When Ba₃ScZr₂O₉ (P3̄m1) is calculated with TM, the N(E) within ~0.4 eV of E_F is 0.603 states/eV per atom. When a neutral zirconium monovacancy in ZrRhNiIn (F4̄3m) (32 atoms per supercell) is calculated with r2SCAN, the N(E) within ~0.4 eV of E_F is 0.743 states/eV per atom. We ran LDA on CrRu₃ (P6₃/mmc) and found that its N(E) within ~0.4 eV of E_F is 1.042 states/eV per atom. When a neutral Co vacancy (14-fold site) in FeCo3Al2 (P4/mmm) (24-atom cell) is calculated with rVV10, the N(E) within ~0.4 eV of E_F is 0.491 states/eV per atom, the spin polarization near the Fermi level is -12.49 %, the total spin moment per cell is 17.96 μB and the largest single-site spin moment (m_max) is 2.755 μB. We ran PBEsol on a neutral phosphorus monovacancy in Ba₄GeP (P4/mmm) (24 atoms per supercell) (remark: doubtful: the average over energy may be far from the value at the Fermi level itself, and can even change the other way) and found that its N(E) within ~0.4 eV of E_F is 0.756 states/eV per atom. When a neutral carbon monovacancy in Mn₄ZnGaC₂ (P6̄m2) (32 atoms per supercell) is calculated with HISS, the N(E) within ~0.4 eV of E_F is 0.273 states/eV per atom, the spin polarization near the Fermi level is -9.92 %, the total spin moment per cell is 49.17 μB and the largest single-site spin moment (m_max) is 3.515 μB. When Sc₂TeSe (P6₃/mmc) is calculated with r²SCAN+SOC, the N(E) within ~0.4 eV of E_F is 0.464 states/eV per atom. We ran vdW-DF on a neutral indium antisite on the silver site (5-fold site) in La₂Ag₃Zn₄In (P4̄m2) (30 atoms per supercell) and found that its N(E) within ~0.4 eV of E_F is 0.681 states/eV per atom.